Simulation summary

compound & symmetry & system & method & remark & Seebeck coefficient α for a doping density of 1e+18/cm³ at 600 K [uV/K] & Seebeck coefficient α for a doping density of 1e+19/cm³ at 600 K [uV/K] & Seebeck coefficient α for a doping density of 1e+20/cm³ at 600 K [uV/K] & Seebeck coefficient α for a doping density of 1e+21/cm³ at 600 K [uV/K] \\
\hline
SrBaAs$_2$ & P$\bar{6}$2m, no. 189 & n-type conduction & r2SCAN+SOC & The undoped crystal's own electrons and holes change the coefficient by 10 μV/K or more up to 10¹⁸ per cm³ at 600 K and up to 10¹⁹ at 900 K, and the second set's often at heavier doping and lower temperature too. Those values hang on the gap, and on giving electrons and holes the same relaxation time. r2SCAN usually makes a gap too narrow. HSE06 gives these bands a gap of 0.82 eV & -534 & -406 & -232 & -78 \\